First-principles data

[VCl(H2O)5]+ in aqueous media, quartet state, octahedral geometry
functional: ωB97M-V/SMD//B3LYP-D4 with no outer waters
intrinsic atomic orbital charge on V: 1.10 e
intrinsic atomic orbital charge on the Cl ligand: -0.75 e
mean intrinsic atomic orbital charge per water ligand: 0.13 e
intrinsic atomic orbital charge on the most positive H: 0.433 e
spin population on V: 2.95

reaction CH3OH* + Cl* → CH3O* + HCl* on the Mo(110) surface
functional: rev-vdW-DF2
remark: this method missed its lab check; probably too high; no saddle, and the path may rise further
energy of the proposed path's top above the separately adsorbed reactants: 1.28 eV

gaseous LuI, name: lutetium monoiodide
functional: ωB97M-V//ωB97X-D3(BJ)
remark: more diffuse functions might bind the anion more
change in the anion's energy on relaxing from the neutral's geometry: -0.09 eV

amorphous TiO2 surface bearing 4.1 OH groups per nm², reaction OH* + Hacac → acac* + H2O (Hacac = acetylacetone (enol)), 1.46 nm² supercell, gas pressure 10 Pa
functional: transition-state theory on r2SCAN+rVV10
remark: this method missed its lab check on sticking probabilities; one patch of a glass that a learned potential made; with estimated vibrations
log10 of the net rate per site in s⁻¹, ignoring competing reactions (150 °C): 2.8
log10 of the net rate per site in s⁻¹, ignoring competing reactions (250 °C): 2.8
log10 of the net rate per site in s⁻¹, ignoring competing reactions (350 °C): 2.6
log10 of the net rate per site in s⁻¹, ignoring competing reactions (450 °C): 2.5

gas-phase dissociative electron attachment e⁻ + Ru(cod)(CO)3 → Ru(CO)3⁻ + cod, cod: 1,5-cyclooctadiene
functional: PBE0-D3(BJ)//ωB97X-D3(BJ)
remark: not checked against measurements
thermochemical threshold energy at 0 K: 0.68 eV

otherwise hydrogen-covered silicon (110) face, band of the bend of SiH bonded to three Si (4 modes per cell) at the reacting site after the step Cl* + H* → HCl(g) (at two bonded surface atoms (Si-Cl and Si-H)), cell covering 1.3 square nanometres
functional: PBEsol
remark: not checked against measurements; the product may have lower forms; rough, from few k-points
infrared intensity (per cell, summed over both in-plane directions): 1100 km/mol

CH2CHCH adsorbed on Ni-terminated δ-Ni2Si(100) (axes b < a < c)
functional: rev-vdW-DF2
net Bader charge on the adsorbate: -0.81 e
work function change on adsorption (one adsorbate per 1.05 nm²): -0.36 eV
highest harmonic wavenumber of the adsorbate: 3129 cm-1

gaseous AlCl2(OMe)⁻, doublet, anion of: dichloro(methoxo)aluminium
functional: ωB97X-D3(BJ)
zero-point energy: 1.208 eV
lowest harmonic wavenumber: 55 cm-1
highest harmonic wavenumber: 3026 cm-1

fluorine substituting for oxygen in amorphous indium gallium zinc oxide (In:Ga:Zn = 3:2:1), O site, original bond lengths Ga–O 1.89 Å, Zn–O 1.94 Å, In–O 2.18 and 2.49 Å
functional: r²SCAN
remark: a learned potential made the glass; not checked against measurements; one site in one model
reaction energy of filling the O vacancy (negative if favourable) (from ½F2, charge 0 when empty and +1 when filled, Fermi level at the conduction band minimum): -5.06 eV
reaction energy of filling the O vacancy (negative if favourable) (from ½F2, charge +2 when empty and +1 when filled, Fermi level at the conduction band minimum): -4.73 eV

clean W(110) vs. amorphous SiO2 with 4.1 OH/nm², initial uptake of WCl5 after the inhibitor aniline (100 Pa; a layer with a one-molecule gap in each cell wherever it stays), P_prec = 10 Pa
functional: transition-state theory on rev-vdW-DF2//r2SCAN+rVV10 (no better than guessing on published processes)
remark: this method missed its lab check on sticking probabilities; first steps on ideal surfaces, not a film's selectivity; one patch of a glass that a learned potential made; the slab has a lower form; this approach missed its lab check on selectivity; uptake on W(110) may be too high
log10 of the uptake rate on W(110) over that on SiO2 (250 °C): 1.3
log10 of the uptake rate on W(110) over that on SiO2 (400 °C): 2.0
log10 of the uptake rate on W(110) over that on SiO2 (550 °C): 2.3

atomic H on the Ni/Si-terminated NiSi(111) surface, axes b < a < c, the most weakly bound atom of an adsorbed layer of 10.4 H atoms/nm² (8 per cell), with the others left on the surface, most stable site
functional: rev-vdW-DF2
remark: metastable, as a structure with two adatoms bonded lies lower
vibrational frequency of H in the fixed host (lowest of three modes): 610 cm⁻¹
vibrational frequency of H in the fixed host (middle of three modes): 662 cm⁻¹
vibrational frequency of H in the fixed host (highest of three modes): 2017 cm⁻¹

Ge–Si bond cleavage by aqueous OH⁻ in Ge(OSiH3)3-SiH3 (a cluster model of SiGe beneath its native oxide), microsolvated by 3 extra waters, 1 mol/L etchant, associative route
functional: PBE0-D3(BJ)/SMD//B3LYP-D4
remark: this method missed its lab check
Gibbs energy of the reactant complex relative to the separated reactants (25 °C): 39.2 kJ/mol
Gibbs energy of the first intermediate relative to the separated reactants (adduct, 25 °C): -4.1 kJ/mol
Gibbs energy of the second transition state relative to the separated reactants (Ge-Si breaks, 25 °C): 94.9 kJ/mol
Gibbs energy of the second intermediate relative to the separated reactants (with the bond broken and a new group on the center, 25 °C): 90.1 kJ/mol
Gibbs energy of the third transition state relative to the separated reactants (H transfer, 25 °C): 86.9 kJ/mol
Gibbs energy of the product complex relative to the separated reactants (25 °C): -28.7 kJ/mol

amorphous WO3 with 4.1 OH per nm² (a model of tungsten's native oxide), reaction Ru(dmbd)(CO)3 → Ru(dmbd)(CO)2* + CO (Ru(dmbd)(CO)3 = tricarbonyl(2,3-dimethylbutadiene)ruthenium), 1.46 nm² cell, gas at 10 Pa
functional: transition-state theory on rev-vdW-DF2//r2SCAN+rVV10
remark: this method missed its lab check on sticking probabilities; a lower path may exist; one patch of a glass that a learned potential made
Arrhenius activation energy of the reaction from the adsorbed state (250 °C): 1.60 eV
log10 of the rate constant of the reaction from the adsorbed state in s⁻¹ (250 °C): -2.0
log10 of the reverse rate constant in s⁻¹ (250 °C): 11.6
log10 of the reaction probability per collision (250 °C): -14.6

gas-phase dissociative electron attachment e⁻ + RuEt → Ru⁻ + C2H5
functional: PBE0-D3(BJ)//ωB97X-D3(BJ)
remark: not checked against measurements; a species has a lower, rearranged form; an atom's spin-orbit lowering may be too small
thermochemical threshold energy at 0 K: 1.28 eV

amorphous In-Zn oxide (In:Zn = 1:3), In atom (bonded to 5 O; 3.37 Å from the defect) at an O vacancy (charge +2; the missing O was bonded to 1 In and 3 Zn; nearest metals Zn at 2.1 Å, In at 2.2 Å, Zn at 2.3 Å, Zn at 2.4 Å and In at 3.4 Å)
functional: r²SCAN
remark: not checked against measurements; a learned potential made the glass; includes a lasting rearrangement of the glass; without the cell's charged background, about 0.2 eV higher per unit of positive charge; with the core hole its sign may differ
initial-state In 1s binding-energy shift (relative to its element's mean in the defect-free film): 0.10 eV
initial-state In 1s binding-energy shift (relative to the same atom without the defect): -0.12 eV

isolated system of one neutral manganese atom and one neutral lutetium atom, ΔE = E_pair − ΣE_atom, lowest electronic state identified
functional: scalar-relativistic ωB97M-V
remark: not checked against measurements
interaction energy (1.3 Å apart): 26.87 eV
interaction energy (1.4 Å apart): 16.80 eV
interaction energy (1.5 Å apart): 10.62 eV
interaction energy (1.6 Å apart): 6.885 eV
interaction energy (1.8 Å apart): 3.082 eV
interaction energy (2 Å apart): 1.392 eV